Relaxed structures from a DFT study of Cd on Zn's site at the threading mixed (a+c) dislocation in ZnO (P63mc)

They can include metastable forms and reference structures, such as a clean host or a free molecule. Learned potentials proposed many of the starting structures, and made any amorphous part.

The defect in the dipole's cell (CdO336Zn335), relaxed in r2SCAN:
672
Lattice="19.4025 -19.5811 2.2742 19.1206 19.5811 -3.3933 0 0 10.4225" pbc="T T T"
O 21.899 9.297 -1.958
O 17.104 12.106 -2.01
O 23.556 12.124 -1.986
O 20.349 12.103 -1.925
O 15.621 14.999 -1.94
Zn 28.364 7.479 -1.761
O 18.906 14.915 -1.816
O 22.141 14.925 -1.814
Zn 13.819 10.281 -1.665
Zn 26.733 10.245 -1.607
O 17.666 17.727 -1.604
O 20.878 17.715 -1.602
Zn 15.467 13.076 -1.465
Zn 26.888 4.738 -1.357
Zn 25.158 7.482 -1.42
Zn 17.024 10.211 -1.425
Zn 23.517 10.258 -1.384
Zn 25.186 13.055 -1.4
Zn 18.694 7.416 -1.31
Zn 21.953 7.453 -1.277
Zn 20.281 10.226 -1.326
Zn 18.718 13.016 -1.296
Zn 21.963 13.039 -1.279
Zn 17.27 15.827 -1.175
Zn 20.516 4.662 -1.103
Zn 23.739 4.678 -1.142
Zn 20.526 15.825 -1.121
Zn 35.76 0.916 -0.969
Zn 28.889 2.092 -1.022
Zn 32.546 1.282 -0.949
Zn 25.753 1.911 -0.906
Zn 19.282 18.621 -0.887
Zn 19.356 1.9 -0.823
Zn 22.557 1.898 -0.834
Zn 30.667 -0.539 -0.744
O 32.906 4.764 -0.662
Zn 21.324 -0.893 -0.491
Zn 24.525 -0.891 -0.522
Zn 27.706 -0.844 -0.535
O 8.457 1.941 -0.517
O 11.655 1.886 -0.534
Zn 34.596 3.755 -0.429
O 7.223 4.706 -0.288
Zn 26.575 -3.668 -0.181
Zn 13.011 0.556 -0.219
O 10.554 4.625 -0.128
O 9.03 7.476 -0.086
O 31.716 -4.389 0.008
Zn 3.656 0.915 0.031
Zn 6.853 0.93 0.012
Zn 10.031 0.875 -0.002
O 29.877 4.764 0.032
Zn 28.385 -6.434 0.138
Zn 17.027 -3.749 0.15
Zn 29.863 -3.542 0.086
O 10.695 10.317 0.052
Zn 5.589 3.732 0.245
O 12.307 7.386 0.166
O 28.268 7.528 0.205
Zn 8.837 3.713 0.305
O 13.871 10.301 0.33
Zn 31.578 3.977 0.434
O 13.957 4.405 0.351
Zn 7.365 6.54 0.434
O 26.664 10.292 0.361
Zn 31.628 -6.332 0.489
Zn 12.127 3.571 0.514
O 15.473 7.36 0.484
O 25.119 7.486 0.548
O 15.513 13.114 0.525
O 12.341 -4.739 0.641
O 26.853 4.709 0.608
Zn 10.596 6.468 0.601
Zn 29.941 6.624 0.627
O 17.057 10.232 0.563
O 23.483 10.283 0.589
O 25.125 13.112 0.573
Zn 15.578 -6.587 0.689
O 33.849 -1.715 0.698
O 18.719 7.405 0.676
O 21.949 7.445 0.699
O 20.281 10.243 0.653
O 18.724 13.055 0.687
O 21.935 13.081 0.698
O 10.741 -7.501 0.806
O 17.249 4.548 0.776
O 23.743 4.645 0.832
Zn 12.232 9.28 0.792
Zn 28.334 9.378 0.822
O 17.277 15.887 0.814
Zn 33.362 -3.633 0.906
O 28.964 1.973 0.95
O 20.532 4.62 0.881
Zn 13.825 6.325 0.935
O 20.5 15.882 0.861
Zn 14.044 -3.941 1.047
O 35.767 1.005 1.015
O 32.574 1.354 1.023
Zn 13.811 12.192 0.956
O 22.583 1.844 1.149
O 25.788 1.854 1.076
Zn 26.775 6.599 1.091
Zn 15.402 9.263 1.071
Zn 25.123 9.352 1.135
O 19.242 18.686 1.092
O 7.592 -7.475 1.191
Zn 12.421 -6.602 1.226
O 9.297 -4.696 1.214
O 30.619 -0.562 1.21
O 16.166 1.718 1.182
O 19.375 1.828 1.163
Zn 28.493 3.847 1.17
Zn 17.071 12.103 1.212
Zn 17.076 6.47 1.254
Zn 23.58 6.538 1.326
Zn 18.657 9.296 1.252
Zn 21.909 9.324 1.277
Zn 20.337 12.102 1.305
Zn 23.566 12.13 1.253
Zn 15.579 14.948 1.251
Zn 10.818 -9.353 1.408
O 27.711 -0.92 1.435
Zn 35.513 -0.917 1.417
Zn 15.581 3.623 1.356
Zn 20.346 6.522 1.376
Zn 18.881 14.886 1.405
Zn 22.124 14.905 1.419
O 6.202 -4.641 1.474
O 11.331 -1.955 1.516
O 21.341 -0.964 1.492
O 24.547 -0.956 1.458
Zn 25.368 3.741 1.479
O 34.527 3.879 1.526
O 14.924 -1.377 1.556
O 18.121 -1.024 1.558
Zn 32.501 -0.632 1.586
Zn 18.899 3.723 1.554
Zn 22.16 3.733 1.58
Zn 17.644 17.665 1.624
Zn 20.853 17.677 1.627
Zn 9.251 -6.581 1.708
O 8.168 -1.828 1.658
O 12.967 0.584 1.736
Zn 10.946 -3.844 1.766
O 23.347 -3.752 1.776
O 26.608 -3.746 1.806
O 4.967 -1.837 1.753
Zn 27.451 1.009 1.78
Zn 30.697 1.504 1.793
Zn 34.233 1.962 1.818
O 20.13 -3.762 1.861
Zn 17.822 0.903 1.925
Zn 20.995 0.944 1.895
Zn 24.21 0.952 1.856
O 20.141 -14.889 2.043
O 23.359 -14.883 1.96
O 21.902 -6.548 2.033
O 25.146 -6.538 2.002
O 10.049 0.95 1.97
O 3.677 0.958 2.012
O 6.88 0.98 1.991
O 21.901 -12.115 2.118
O 25.148 -12.096 2.083
O 23.569 -9.326 2.101
O 26.832 -9.3 2.14
O 28.418 -6.482 2.125
O 16.964 -3.886 2.11
Zn 7.824 -3.718 2.092
O 29.937 -3.641 2.079
Zn 14.851 0.631 2.105
O 20.34 -9.345 2.215
O 18.691 -6.596 2.23
Zn 4.633 -3.724 2.233
Zn 22.961 -1.852 2.204
Zn 26.162 -1.839 2.194
Zn 29.391 -1.702 2.175
O 5.612 3.778 2.229
Zn 19.854 -18.693 2.349
O 16.98 -14.833 2.257
O 18.691 -12.096 2.297
Zn 19.765 -1.86 2.272
Zn 13.05 -1.461 2.338
Zn 9.828 -0.976 2.345
O 31.382 3.675 2.28
O 8.879 3.779 2.295
Zn 16.584 -1.976 2.374
Zn 6.589 -0.923 2.43
O 7.385 6.577 2.417
Zn 21.771 -15.879 2.55
O 17.112 -9.336 2.493
O 31.679 -6.332 2.497
Zn 21.763 -4.647 2.524
Zn 24.977 -4.63 2.487
Zn 3.367 -0.939 2.48
O 12.21 3.673 2.517
O 15.483 -12.083 2.637
Zn 28.254 -4.559 2.598
Zn 33.056 4.641 2.598
O 10.638 6.503 2.589
O 29.856 6.526 2.594
Zn 18.587 -15.898 2.678
Zn 23.537 -13.057 2.681
Zn 25.201 -10.234 2.734
Zn 23.537 -7.443 2.676
Zn 26.777 -7.406 2.713
O 15.487 -6.551 2.654
Zn 18.628 -4.697 2.709
Zn 11.732 1.739 2.685
Zn 2.079 1.853 2.738
Zn 5.284 1.882 2.706
Zn 8.492 1.873 2.715
Zn 20.326 -13.076 2.783
Zn 21.982 -10.266 2.777
Zn 28.439 -10.227 2.832
Zn 20.349 -7.473 2.798
O 12.275 9.283 2.788
O 28.261 9.315 2.789
O 13.917 -9.313 2.913
Zn 30.022 -7.359 2.911
O 13.845 -3.67 2.898
O 33.412 -3.571 2.916
Zn 7.239 4.674 2.936
O 13.88 6.322 2.939
Zn 17.152 -13.043 3.039
Zn 18.78 -10.259 2.972
O 13.875 12.183 2.951
O 12.311 -12.056 3.118
Zn 17.163 -7.473 3.095
Zn 31.598 -4.407 3.064
O 28.359 3.704 3.139
Zn 10.535 4.58 3.083
O 26.699 6.52 3.06
Zn 9.005 7.469 3.132
O 15.446 9.242 3.066
O 25.081 9.314 3.104
O 12.331 -6.511 3.193
Zn 15.503 -4.662 3.2
O 17.112 6.429 3.243
O 18.676 9.276 3.236
O 17.104 12.107 3.204
O 23.556 12.125 3.225
Zn 15.592 -10.251 3.323
Zn 30.051 4.697 3.279
O 23.538 6.481 3.301
O 21.898 9.298 3.253
Zn 10.649 10.321 3.267
O 20.349 12.104 3.286
O 15.62 14.992 3.254
O 10.732 -9.286 3.375
O 35.47 -0.854 3.393
O 15.645 3.544 3.362
O 20.341 6.477 3.356
Zn 12.242 7.375 3.374
O 18.902 14.916 3.392
O 22.139 14.926 3.397
Zn 13.991 -12.998 3.484
O 32.419 -0.593 3.55
O 18.905 3.655 3.544
O 25.288 3.655 3.453
Zn 13.842 4.402 3.532
Zn 28.364 7.479 3.45
Zn 13.819 10.283 3.549
Zn 14.004 -7.471 3.56
O 22.123 3.661 3.561
Zn 26.733 10.246 3.603
O 17.657 17.726 3.609
O 20.874 17.716 3.609
O 9.164 -6.506 3.676
O 10.805 -3.707 3.73
Zn 15.413 7.35 3.696
Zn 12.408 -10.22 3.777
O 24.137 0.866 3.837
O 27.353 0.915 3.768
O 30.611 1.353 3.764
O 34.227 2.086 3.792
Zn 25.157 7.483 3.791
Zn 17.023 10.21 3.785
Zn 23.517 10.259 3.827
Zn 15.464 13.072 3.754
Zn 25.186 13.056 3.811
Zn 12.511 -4.678 3.89
Zn 33.823 -1.845 3.885
O 17.779 0.83 3.902
O 20.946 0.865 3.874
Zn 26.886 4.74 3.853
Zn 18.694 7.416 3.901
Zn 21.952 7.454 3.933
Zn 20.28 10.227 3.884
Zn 18.718 13.017 3.914
Zn 21.963 13.04 3.932
Zn 17.21 4.601 3.985
Zn 17.265 15.825 4.04
Zn 10.84 -7.454 4.053
O 7.735 -3.637 4.064
O 14.772 0.576 4.065
Zn 20.514 4.663 4.107
Zn 23.736 4.68 4.068
Zn 20.523 15.825 4.089
O 4.576 -3.66 4.21
O 19.71 -1.936 4.249
O 22.907 -1.923 4.182
O 26.111 -1.917 4.172
O 29.293 -1.836 4.154
Zn 35.75 0.906 4.24
Zn 28.88 2.097 4.186
O 19.865 -18.639 4.332
O 12.962 -1.324 4.301
O 9.736 -0.883 4.332
Zn 32.544 1.286 4.262
Zn 25.743 1.918 4.303
Zn 19.276 18.62 4.323
Zn 7.634 -7.459 4.437
O 16.584 -2.104 4.35
O 6.516 -0.848 4.411
Zn 16.149 1.852 4.392
Zn 19.353 1.901 4.388
Zn 22.552 1.899 4.377
O 21.777 -15.833 4.53
Zn 9.33 -4.722 4.462
O 21.698 -4.695 4.498
O 24.939 -4.673 4.468
O 3.314 -0.874 4.46
Zn 30.656 -0.52 4.482
O 28.247 -4.609 4.584
O 32.908 4.763 4.551
O 18.572 -15.833 4.653
O 23.538 -13.022 4.659
O 25.203 -10.218 4.714
O 23.509 -7.454 4.653
O 26.787 -7.415 4.7
O 18.529 -4.76 4.675
Zn 6.198 -4.659 4.714
Zn 21.318 -0.892 4.72
Zn 24.512 -0.889 4.688
Zn 27.669 -0.823 4.673
O 2.03 1.909 4.716
O 5.24 1.937 4.685
O 8.456 1.939 4.694
O 11.654 1.885 4.677
O 20.304 -13.039 4.757
O 21.955 -10.25 4.751
O 28.466 -10.215 4.821
O 20.286 -7.488 4.767
Zn 11.25 -2.077 4.758
Zn 14.891 -1.301 4.787
Zn 18.103 -0.913 4.781
Zn 34.597 3.752 4.783
O 18.726 -10.25 4.94
O 30.07 -7.366 4.909
Zn 8.13 -1.879 4.888
O 7.221 4.702 4.923
O 17.1 -13.002 5.004
Zn 23.32 -3.687 5.003
Zn 26.554 -3.668 5.028
Zn 4.938 -1.872 4.983
Zn 13.009 0.556 4.992
Zn 18.291 -17.734 5.1
O 17.07 -7.512 5.062
O 31.688 -4.397 5.122
Zn 20.129 -3.682 5.093
O 10.553 4.622 5.083
O 9.026 7.467 5.125
Zn 23.398 -14.915 5.194
Zn 25.128 -6.486 5.231
O 15.343 -4.775 5.154
Zn 29.824 -3.529 5.15
Zn 3.654 0.914 5.242
Zn 6.852 0.929 5.223
Zn 10.03 0.874 5.209
O 29.878 4.766 5.243
Zn 20.204 -14.93 5.283
Zn 25.156 -12.099 5.314
O 15.508 -10.273 5.289
Zn 23.578 -9.3 5.335
Zn 21.909 -6.495 5.268
O 10.682 10.289 5.263
O 13.891 -13.049 5.448
Zn 21.939 -12.12 5.356
Zn 26.815 -9.279 5.365
Zn 28.376 -6.429 5.362
Zn 17.025 -3.749 5.361
O 12.307 7.379 5.377
O 28.269 7.528 5.416
Zn 17.077 -14.894 5.503
Zn 18.761 -12.113 5.541
Zn 20.379 -9.321 5.456
O 13.895 -7.522 5.525
Zn 18.73 -6.541 5.474
Zn 5.587 3.73 5.456
Zn 8.836 3.711 5.517
O 13.877 10.281 5.544
Zn 31.624 -6.354 5.646
Zn 31.578 3.974 5.643
O 13.957 4.401 5.562
Zn 7.361 6.535 5.646
O 26.664 10.292 5.572
O 12.318 -10.272 5.742
Zn 17.182 -9.348 5.737
Zn 12.127 3.569 5.725
O 15.475 7.352 5.695
O 15.511 13.109 5.745
O 26.852 4.712 5.82
Zn 10.595 6.465 5.812
Zn 29.942 6.626 5.838
O 25.119 7.486 5.759
O 17.06 10.227 5.774
O 23.484 10.283 5.8
O 25.126 13.112 5.785
Zn 15.576 -12.135 5.882
Zn 15.577 -6.586 5.9
O 12.342 -4.738 5.852
O 33.833 -1.704 5.883
O 18.72 7.403 5.887
O 21.949 7.445 5.91
O 20.283 10.241 5.864
O 18.728 13.052 5.897
O 21.937 13.08 5.909
O 10.741 -7.5 6.018
O 17.249 4.545 5.987
O 23.74 4.647 6.043
Zn 12.231 9.273 6.001
Zn 28.335 9.379 6.033
O 17.307 15.885 6.027
Zn 33.382 -3.626 6.081
O 20.53 4.62 6.092
Zn 13.825 6.322 6.147
O 20.511 15.882 6.071
Zn 14.005 -9.362 6.159
O 35.764 1.002 6.223
O 32.575 1.356 6.234
O 28.959 1.978 6.159
Zn 13.81 12.172 6.176
Zn 14.044 -3.937 6.259
O 25.778 1.862 6.286
Zn 26.775 6.601 6.302
Zn 15.407 9.253 6.283
Zn 25.124 9.352 6.346
O 19.253 18.689 6.302
Zn 12.418 -12.117 6.363
O 7.591 -7.474 6.403
Zn 12.421 -6.6 6.436
O 9.296 -4.695 6.426
O 30.611 -0.544 6.434
O 16.165 1.716 6.394
O 19.373 1.828 6.374
O 22.578 1.846 6.36
Zn 28.493 3.853 6.38
Zn 17.076 12.097 6.42
Zn 17.078 6.466 6.466
Zn 23.58 6.539 6.538
Zn 18.659 9.294 6.464
Zn 21.911 9.324 6.488
Zn 20.341 12.099 6.517
Zn 23.568 12.129 6.464
Zn 15.613 14.942 6.479
Zn 10.818 -9.352 6.619
O 27.667 -0.889 6.641
Zn 35.498 -0.922 6.625
Zn 15.58 3.622 6.567
Zn 20.346 6.521 6.588
Zn 18.899 14.881 6.619
Zn 22.131 14.904 6.63
O 6.202 -4.64 6.685
O 11.329 -1.955 6.727
O 21.332 -0.963 6.703
O 24.529 -0.952 6.667
Zn 25.364 3.747 6.692
O 34.527 3.878 6.739
O 14.921 -1.379 6.766
O 18.116 -1.024 6.769
Zn 32.497 -0.629 6.801
Zn 18.898 3.722 6.766
Zn 22.158 3.735 6.792
Zn 17.658 17.666 6.832
Zn 20.86 17.676 6.838
Zn 9.251 -6.581 6.919
O 8.167 -1.828 6.869
O 12.966 0.584 6.947
Zn 10.945 -3.843 6.977
O 23.328 -3.751 6.986
O 26.558 -3.739 7.017
O 4.965 -1.836 6.964
Zn 27.44 1.033 7.001
Zn 30.695 1.514 7.005
Zn 34.234 1.96 7.03
O 18.235 -17.669 7.076
O 20.122 -3.762 7.072
O 29.741 -3.572 7.11
Zn 17.82 0.902 7.137
Zn 20.992 0.944 7.107
Zn 24.205 0.956 7.068
O 23.357 -14.885 7.172
O 21.898 -6.55 7.244
O 25.139 -6.54 7.213
O 3.675 0.959 7.223
O 6.879 0.981 7.202
O 10.048 0.95 7.181
O 20.138 -14.892 7.254
O 21.899 -12.118 7.329
O 25.146 -12.099 7.295
O 23.566 -9.329 7.312
O 16.96 -3.886 7.321
Zn 7.824 -3.717 7.303
Zn 14.85 0.629 7.316
O 20.338 -9.346 7.426
O 26.828 -9.305 7.35
O 18.689 -6.597 7.442
O 28.411 -6.475 7.354
Zn 4.631 -3.723 7.444
Zn 22.949 -1.851 7.417
Zn 26.138 -1.833 7.409
Zn 29.335 -1.663 7.366
O 5.612 3.779 7.441
O 16.979 -14.834 7.468
O 18.69 -12.098 7.508
Zn 19.759 -1.861 7.484
O 31.38 3.672 7.491
O 8.878 3.78 7.507
Zn 19.85 -18.695 7.561
O 31.679 -6.461 7.633
Zn 16.581 -1.976 7.586
Zn 13.048 -1.46 7.55
Zn 9.827 -0.975 7.556
Zn 6.587 -0.923 7.641
O 7.386 6.579 7.629
O 17.112 -9.337 7.704
Zn 21.75 -4.65 7.737
Zn 24.947 -4.636 7.702
Zn 3.365 -0.938 7.691
O 12.209 3.674 7.729
Zn 21.769 -15.881 7.761
O 15.483 -12.084 7.848
Zn 28.193 -4.548 7.814
Zn 33.054 4.639 7.808
O 10.637 6.504 7.801
O 29.855 6.524 7.806
Zn 18.584 -15.902 7.888
Zn 23.535 -13.059 7.893
Zn 25.197 -10.237 7.945
Zn 23.531 -7.447 7.887
Zn 26.769 -7.411 7.92
O 15.486 -6.552 7.865
Zn 18.623 -4.699 7.921
Zn 11.731 1.74 7.896
Zn 2.077 1.853 7.949
Zn 5.283 1.882 7.917
Zn 8.492 1.873 7.926
Zn 20.324 -13.079 7.995
Zn 21.979 -10.269 7.989
Zn 28.427 -10.241 8.047
Zn 20.346 -7.476 8.009
O 12.275 9.282 7.999
O 28.261 9.314 8
O 13.918 -9.313 8.125
Zn 30.012 -7.391 8.121
O 13.844 -3.671 8.111
O 33.546 -3.513 8.096
Zn 7.239 4.676 8.148
Zn 18.779 -10.26 8.183
Cd 31.494 -4.317 8.197
O 13.88 6.323 8.151
O 13.86 12.191 8.18
Zn 17.152 -13.045 8.25
O 12.312 -12.055 8.329
Zn 17.162 -7.475 8.306
Zn 10.535 4.581 8.295
O 26.699 6.517 8.271
Zn 9.006 7.472 8.345
O 15.446 9.243 8.28
O 25.082 9.312 8.315
O 12.331 -6.512 8.405
Zn 15.501 -4.664 8.412
O 28.36 3.698 8.351
O 18.676 9.276 8.448
Zn 15.592 -10.252 8.534
Zn 30.05 4.696 8.491
O 17.112 6.428 8.455
O 23.539 6.479 8.513
Zn 10.654 10.327 8.478
O 10.733 -9.286 8.586
O 35.496 -0.838 8.602
O 15.645 3.544 8.574
O 20.342 6.476 8.568
Zn 12.242 7.375 8.586
Zn 13.991 -12.999 8.695
O 25.291 3.65 8.667
Zn 13.842 4.401 8.743
Zn 14.003 -7.472 8.772
O 32.439 -0.603 8.764
O 18.907 3.655 8.756
O 22.125 3.66 8.773
O 9.165 -6.506 8.887
O 10.805 -3.706 8.941
Zn 15.413 7.35 8.908
Zn 12.408 -10.22 8.988
O 27.366 0.903 8.991
O 30.617 1.341 8.976
O 34.228 2.087 9.005
Zn 12.51 -4.679 9.102
Zn 33.865 -1.83 9.121
O 17.782 0.83 9.114
O 20.95 0.864 9.087
O 24.144 0.864 9.051
Zn 17.211 4.601 9.196
Zn 10.84 -7.454 9.264
O 7.737 -3.636 9.275
O 14.773 0.575 9.276
O 4.58 -3.66 9.421
O 22.917 -1.923 9.397
O 26.13 -1.916 9.39
O 29.33 -1.885 9.373
O 19.863 -18.639 9.542
O 19.714 -1.936 9.462
O 12.963 -1.324 9.513
O 9.737 -0.882 9.543
Zn 7.635 -7.459 9.649
O 16.586 -2.104 9.562
O 6.519 -0.847 9.622
Zn 16.151 1.852 9.604
O 21.777 -15.833 9.741
Zn 9.331 -4.722 9.674
O 21.705 -4.693 9.711
O 24.955 -4.67 9.686
O 3.319 -0.873 9.671
O 28.303 -4.589 9.82
O 18.571 -15.834 9.863
O 23.538 -13.021 9.871
O 25.205 -10.216 9.926
O 23.513 -7.452 9.864
O 26.791 -7.411 9.908
O 18.532 -4.759 9.888
Zn 6.201 -4.66 9.926
O 2.033 1.911 9.927
O 5.242 1.938 9.896
O 20.304 -13.039 9.968
O 21.956 -10.25 9.962
O 28.468 -10.21 10.037
O 20.288 -7.488 9.978
Zn 11.251 -2.077 9.969
Zn 14.892 -1.301 9.999
Zn 18.106 -0.914 9.993
O 30.093 -7.355 10.127
Zn 8.132 -1.879 10.1
O 17.1 -13.003 10.215
O 18.727 -10.25 10.152
Zn 23.329 -3.687 10.217
Zn 4.941 -1.872 10.195
Zn 18.287 -17.736 10.31
O 17.07 -7.513 10.273
Zn 20.133 -3.682 10.306
Zn 23.397 -14.914 10.405
Zn 25.132 -6.486 10.445
O 15.345 -4.776 10.366
Zn 20.203 -14.931 10.493
Zn 25.156 -12.097 10.525
O 15.508 -10.274 10.5
Zn 23.579 -9.299 10.547
Zn 21.911 -6.495 10.48
Zn 21.938 -12.12 10.568
Zn 26.815 -9.276 10.578
Zn 17.078 -14.894 10.715
O 13.89 -13.051 10.659
Zn 20.379 -9.321 10.668
O 13.895 -7.523 10.736
Zn 18.731 -6.541 10.686
Zn 18.761 -12.113 10.752
Zn 17.182 -9.348 10.948
O 12.318 -10.273 10.953
Zn 15.575 -12.136 11.093
Zn 14.004 -9.363 11.37
Zn 12.417 -12.118 11.575
O 18.243 -17.662 12.286
